V_N–O complex near the Al2SiO5/GaN(0001) interface, distance from interface 1 1.5 Å, within GaN, (0001) Ga-face in contact with Al2SiO5 | HISS (remark: one site in one model; the defect moves or rebonds away from this site; includes a wider rearrangement of the stack; not checked against measurements) | binding energy (positive if bound) relative to a free O atom (Fermi level at the VBM of GaN) 1.82 eV | binding energy (positive if bound) relative to a free O atom (Fermi level at mid-gap of GaN) 5.87 eV
elementary step CCHCHCC* + * → CCHCHC* + C* on Rh(100) | rev-vdW-DF2 | C-C distance in the transition state (breaking bond) 1.81 Å | magnitude of the transition state's imaginary frequency (rigid slab) 467 cm-1 | net Bader charge on the adsorbate in the transition state -1.00 e | zero-point correction to the forward barrier -0.05 eV
Be+Zr co-substituted rocksalt GaN (cation-site fractions: 16.7% Be, 16.7% Zr), fully relaxed Ga32Be8Zr8N48 supercell, one special quasi-random structure | DFT-LDA (remark: the same calculation in HSE06 missed its lab check) | calculated band gap (counting any defect levels) 2.07 eV
Ge(100)-(2×1):I with one I on each dimer atom, etch step (*Ge)2(*GeI)GeI + H2O(g) → (*Ge)2GeI(OH) + *GeHI (H2O breaking the Ge-Ge dimer bond), lateral cell area of 1.28 nm² | HSE06-D3(BJ)//r²SCAN+rVV10 (remark: not checked against measurements) | adsorption energy before reaction (negative if bound) -0.21 eV | reaction energy (from the separated reactants to the product) 1.21 eV
monoclinic (P21/c) ZrO2 with Y on 6.25% of the cation sites and Mo on 3.12% of the cation sites, stress-free, one quasi-random Zr29Y2MoO64 cell | r²SCAN+rVV10 | effective coordination number of Y 6.7 | mean bond length of Y 2.254 Å | effective coordination number of Zr 6.7 | mean bond length of Zr 2.142 Å | effective coordination number of Mo 5.7 | mean bond length of Mo 1.948 Å
reaction Si3H8* → SiH3SiH2* + SiH3* on Si/Ti-terminated C54-TiSi2(131) (axes a < b < c) | harmonic transition-state theory on rev-vdW-DF2 (remark: this method missed its lab check on barriers; an adsorbate has partly split; it probably has a faster way to split; only an estimate, as no saddle converged) | log10 of the backward rate constant in s⁻¹ (300 °C, per site at unit coverages) 0.1
Al0.67Sc0.33N in the wurtzite structure with 2.08% C and 2.08% O anion substitution, fully relaxed, one Al32Sc16CN46O SQS, uniform switching through the layered hexagonal (P6_3/mmc) structure | DFT-LDA (remark: not checked against measurements) | switching barrier 46.1 meV per formula unit | energy of the reversed state relative to the start, with the dopants left in place 8.9 meV per formula unit | spontaneous polarization (half the charge switched along c) 104.7 μC/cm²
SiO2 on Si0.75Ge0.25(001) with the in-plane lattice parameter of the Si0.75Ge0.25 fixed to that of Si, Si dangling bond (backed by two Si and one Ge, a centre of the Pb family) with added NH2 near the interface, 0.9 Å from interface 1 on the Si0.75Ge0.25 side | HISS (remark: one site in one model; the site was built around H, so may be tight; a lower structure may be missing; not checked against measurements) | binding energy (positive if bound) relative to a free NH2 radical (charge 0 before and after) 3.80 eV | binding energy (positive if bound) relative to a free NH2 radical (Fermi level at the VBM of Si0.75Ge0.25) 3.80 eV | binding energy (positive if bound) relative to a free NH2 radical (Fermi level at mid-gap of Si0.75Ge0.25) 3.80 eV | binding energy (positive if bound) relative to a free NH2 radical (Fermi level at the CBM of Si0.75Ge0.25) 3.52 eV
Ru (P63/mmc), Cu-S pair (Cu on Ru's site and S on Ru's site), 96-site supercell, 3.42 Å apart, on lattice sites 3.79 Å apart, sharing 4 host neighbours | PBEsol on rescaled r²SCAN geometries (remark: the same calculation in r2SCAN missed its lab check on indium's pairs in Cu and Ag) | binding energy (positive if they attract) 0.065 eV
*SiH4 → *SiH3 + *H on N(CH3)2*-precovered Mo(110), 2.7 N(CH3)2* nm⁻², simulation cell of 1.12 nm² in the surface plane | harmonic transition-state theory on r²SCAN+rVV10//rev-vdW-DF2 (remark: the same calculation in rev-vdW-DF2 missed its lab check on clean surfaces' barriers; an adsorbed state may be short-lived; it may split as it lands) | log10 of the forward rate constant in s⁻¹ (200 °C) 12.7 | log10 of the forward rate constant in s⁻¹ (300 °C) 12.8 | log10 of the forward rate constant in s⁻¹ (400 °C) 12.8
second transition state in the aqueous cleavage of the Si-O bond of Si(OSiH3)3-OH (a cluster model of SiO2) by water (helped by F⁻), 3 further explicit waters, etchant at 1 mol/L, associative path; at this point: 2 H transfers | B3LYP-D4/C-PCM | Si-O distance (bond to the leaving group) 1.801 Å | magnitude of the imaginary frequency 544 cm-1
Si (Fd-3m), Ir_Si at the 60° perfect dislocation, Burgers vector 1/2⟨110⟩, line along ⟨110⟩, glide plane (111), core structure: glide set, with a 5/7 ring and its core atoms paired along the line, one defect per 15.4 Å of line | r²SCAN (remark: not checked against measurements) | transition level above the bulk valence band (0/-1, at the core) 0.30 eV | transition level above the bulk valence band (+1/0, in the bulk) 0.45 eV | transition level above the bulk valence band (0/-1, in the bulk) 0.76 eV
Pca2_1 HfO2 (100) slab in vacuum (6 cation layers), Ps ∥ c, clean 1×2 surface supercell, 1 La_Hf and 1 F_O per 51 Å² cell, placed in the surface cation layer | r²SCAN on r²SCAN+rVV10 geometries (remark: the same calculation in r2SCAN+rVV10 missed its lab check; the doped film is only metastable) | segregation energy from the film's middle (negative if favorable) -2.526 eV per La
substrate-free Hf0.5Zr0.5O2 film 5 cation layers thick, cut parallel to the (010) plane of the monoclinic P21/c crystal, bare, with alternating planes of hafnium and zirconium | HSE06 on r²SCAN+rVV10 geometries (remark: not checked against measurements; the k-mesh can miss a band edge) | ionisation energy (mean of both faces) 8.86 eV | electron affinity (mean of both faces) 4.08 eV
In-Zn-O in the amorphous phase (In:Zn at. ratio 1:2), Zn atom (bonded to 4 O; 3.77 Å from the defect) at an O vacancy holding two H (charge +2; as one H on metal and a hydroxyl; the missing O was bonded to 2 In and 2 Zn; nearest metals In at 2.1 Å, Zn at 2.1 Å, Zn at 2.4 Å, In at 2.8 Å and Zn at 3.0 Å) | HSE06 on r²SCAN geometries (remark: such values missed their lab check; a learned potential made the glass) | quadrupole coupling C_Q of ⁶⁷Zn -17.2 MHz
BN (F-43m), diffusion of interstitial tin, path: the lowest for long-range travel, charge +2 | r²SCAN (remark: a rival form or path lies close; not checked against measurements) | migration volume (positive if pressure raises the barrier) 1.6 Å³ | slope of the migration barrier with tensile biaxial strain in the (001) plane (minimum over orientations) -148 meV/% | slope of the migration barrier with tensile biaxial strain in the (001) plane (maximum over orientations) -4 meV/% | slope of the migration barrier with tensile strain under uniaxial stress along [110] (minimum over orientations) -406 meV/% | slope of the migration barrier with tensile strain under uniaxial stress along [110] (maximum over orientations) 377 meV/%
corundum (Al2O3), oxygen divacancy, spin state with total moment 0 μB for defect charge 0 and 1 μB for defect charge -1 | HSE (remark: such barriers missed their lab check, and real ones can be far lower) | classical capture barrier from the configuration-coordinate curves (electron capture at charge 0) 0.00 eV | Marcus capture barrier (electron capture at charge 0) 0.01 eV
amorphous Ga-Zn oxide (Ga:Zn = 1:1), O atom (bonded to 2 Ga and 1 Zn at 1.84 to 1.98 Å), defect-free, quenched sample 8 | r²SCAN (remark: such values missed their lab check; a learned potential made the glass) | quadrupole coupling C_Q of ¹⁷O 5.75 MHz | field-gradient asymmetry η 0.47
aqueous Si–N hydrolysis of the SiF3-NHSi(OH)3 cluster model of SiN_x with water as the attacking species, associative route in pure H₂O, 3 explicit waters in addition to the reactants | PBE0-D3(BJ)/SMD//B3LYP-D4 (remark: this method missed its lab check) | Gibbs energy of the reactant complex relative to the separated reactants (25 °C) 1.0 kJ/mol | Gibbs energy of the first transition state relative to the separated reactants (Si-O forms, 25 °C) 16.7 kJ/mol | Gibbs energy of the first intermediate relative to the separated reactants (adduct, 25 °C) 1.9 kJ/mol | Gibbs energy of the second intermediate relative to the separated reactants (adduct, 25 °C) 7.1 kJ/mol | Gibbs energy of the third transition state relative to the separated reactants (H transfer, 25 °C) 9.9 kJ/mol | Gibbs energy of the third intermediate relative to the separated reactants (adduct, 25 °C) -19.8 kJ/mol
molybdenum silicide (Mo3Si) (Pm-3n), vacancy-assisted copper migration, substitutional on the Mo site, paired with V_Mo | PBEsol on r²SCAN geometries (remark: the same calculation in r2SCAN missed its lab check; an upper bound) | activation energy of diffusion at a fixed vacancy concentration 1.70 eV
monoclinic HfO2 (P21/c), tantalum dopant on a hafnium site paired with a tin dopant on a hafnium site, charge 0, spin 1/2, about C1 symmetry, nucleus: O with 2 Hf at 2.03 to 2.10 Å and 1 Sn at 2.05 Å, 2.05 Å from the atom with the most spin | HSE (remark: this charge is never the stable one) | net p spin on the atom (in its PAW sphere) 0.043 electrons
α-cristobalite SiO2(101) with 4.9 single silanols per nm², surface O atom (bonded to Si, and to Sb of the adsorbate; 0.3 Å below the adsorbate-free surface's top heavy atom) beside the adsorbed product of the step O-SbCl2* + Te(SiMe3)2 → O-SbCl(Te(SiMe3))* + SiMe3Cl (earlier: SbCl3 binds at O-H and loses Cl as HCl), coverage 0.61 per nm² | HSE06 ΔSCF on r²SCAN+rVV10 geometries (remark: its lab check passed, but had no case like this; the product may have lower forms; less sure, as electrons probably drifted into a level that the hole pulls down) | core-level O 1s binding energy (from the vacuum level of the adsorbate-free surface, calibrated to one measured line) 536.63 eV | core-level O 1s binding-energy shift (relative to the substrate's own line) -1.33 eV
bulk ZnO (P63mc) in which bismuth occupies 6.25% of the zinc positions (impurity density 2.6×10²¹ cm⁻³), periodic charge-neutral doping, pristine r2SCAN lattice constants, SOC not included | HSE06 on r²SCAN geometries (remark: this method missed its lab check) | rise of the absorption edge (undoped host with as many electrons in rigid bands) 1.999 eV | optical effective mass (undoped host with as many electrons in rigid bands) 0.550 m_e | unscreened plasma energy (undoped host with as many electrons in rigid bands) 2.57 eV
α-NbO2 (I41/a), F on O's site, on the 16f site with 3 Nb neighbours at a mean 2.08 Å | HSE (remark: a lower state may be missing; may be too shallow; this method missed its lab check on levels) | emission width at 300 K (hole capture at charge 0) 0.49 eV
reaction [Au(CH2N5)(H2O)] + CH2N5⁻ ⇌ [Au(CH2N5)2]⁻ + H2O in aqueous solution, ligand, in any protonation state: 5-aminotetrazolate | r²SCAN-D4/SMD//B3LYP-D4 with 12 explicit outer waters (remark: the same calculation in ωB97M-V/SMD missed its lab check; the method's mean absolute error on like measurements is 2.9 log units) | log10 of the binding constant at 25 °C 6.3
In-Zn-O in the amorphous phase (In:Zn at. ratio 5:1), In atom (bonded to 6 O at 2.12 to 2.25 Å), undefected host, quenched structure no. 4 | HSE06 on r²SCAN geometries (remark: such values missed their lab check, which had only other elements; a learned potential made the glass) | quadrupole coupling C_Q of ¹¹⁵In 158 MHz
reaction SiH2I2* → SiH2I* + I* on Si-terminated MnP-type RhSi(011) (axes b < a < c) precovered with 8.2 I per nm², simulation cell of 1.58 nm² in the surface plane | optB88-vdW//rev-vdW-DF2 (remark: not checked against measurements; the layer rearranges into a higher form than its reference, and a lower one may exist; an adsorbed state may be short-lived) | reaction energy (each species adsorbed separately) 1.88 eV
[BaCl(H2O)7]⁺ cation in water, singlet complex with a dodecahedral structure | ωB97M-V/SMD//B3LYP-D4 with 12 explicit outer waters (remark: a structure keeps a stray imaginary mode) | total intrinsic atomic orbital charge on the outer waters 0.25 e
AlH(CH3)2* → AlH(CH3)* + CH3* over RhAl(110) terminated by Al and Rh, F precoverage 11.9 nm⁻², simulation cell of 1.01 nm² in the surface plane | rev-vdW-DF2 (remark: this method missed its lab check on clean surfaces' barriers; the layer has a lower arrangement that the search missed; the surface itself rearranges; may include a further rebuilding of the surface) | energy of the transition state relative to the gas-phase reactant -2.88 eV
bare (100) surface of Si0.5Ge0.5, p(2×2) reconstructed with tilted dimers, etch step PF3(g) → F (on 1 Si) + PF2 (on 1 Ge) (PF3 breaking its P-F bond), periodic slab with a lateral area of 1.22 nm² | HSE06-D3(BJ)//r²SCAN+rVV10 (remark: its k-points omit Γ, so the gap may be too wide; one random arrangement of the alloy) | calculated gap of the thin slab with its surface states (before the step) 0.92 eV | highest occupied level of the slab (before the step, relative to vacuum) -5.42 eV | lowest unoccupied level of the slab (before the step, relative to vacuum) -4.51 eV | calculated gap of the thin slab with its surface states (at the transition state) 0.96 eV | calculated gap of the thin slab with its surface states (with the products adsorbed) 0.81 eV
layered hexagonal Al0.75Sc0.25N with Zr donors on 6.25% of the cation sublattice and compensating metal-site vacancies on 2.08% of it, flat layers imposed, in-plane cell vectors of the wurtzite phase's (0001) plane scaled by +1% biaxial strain, one special quasi-random Al32Sc12Zr3N48 cell | r²SCAN+rVV10 | effective coordination number of N 3.8 | mean bond length of N 1.936 Å
cubic Y2O3 (Ia-3), cobalt dopant on an yttrium site, at the Y site with 6 O neighbors (average distance 2.28 Å), spin moment 4 μB in the 0 charge state and 3 μB in the -1 charge state | DD-r²SCAN | mass-weighted displacement ΔQ between the charge states (0/-1) 1.97 amu^½ Å | largest displacement of an atom between the charge states (0/-1) 0.25 Å